PBEsol run on Sn3GeS6Se2 (P1, No. 1) finished: transverse speed of sound in a polycrystal = 1.438 km/s, elastic Debye temperature = 157.5 K
PBEsol run on ordered TaW0.5Mo0.5 (Immm, No. 71) finished: transverse speed of sound in a polycrystal = 2.296 km/s, elastic Debye temperature = 302.3 K
MACE-MPA-0+D3(BJ) (machine-learned potential) run on SiGe3N4O2 (P1, No. 1) finished: transverse speed of sound in a polycrystal = 3.838 km/s, elastic Debye temperature = 532.9 K
SevenNet-l3i5 (machine-learned potential) run on Gd4Lu3ScO12 (P-1, No. 2) finished: transverse speed of sound in a polycrystal = 2.859 km/s, elastic Debye temperature = 398.0 K
MACE-MPA-0 (machine-learned potential) run on AlInB2O6 (R-3, No. 148) finished: transverse speed of sound in a polycrystal = 4.652 km/s, elastic Debye temperature = 729.6 K
PET-OMAD-S (machine-learned potential) run on ordered Ga0.2In0.8Sb (Imm2, No. 44) finished: transverse speed of sound in a polycrystal = 1.897 km/s, elastic Debye temperature = 195.7 K
PET-OMAD-S (machine-learned potential) run on SrAg4Au (P-6m2) finished: transverse speed of sound in a polycrystal = 1.784 km/s, elastic Debye temperature = 216.8 K
GFN1-xTB (tight binding) run on In6P2As3Sb (Cm, No. 8) finished: transverse speed of sound in a polycrystal = 1.717 km/s, elastic Debye temperature = 188.9 K